DFT results

Task: estimate the GGA-PBEsol result for CsK3Au2Sb2 [Pm] (on the lattice of CsK3Au2As2) (remark: doubtful).
Answer: mean clamped-ion dielectric constant 8.682 and mean long-wavelength refractive index 2.946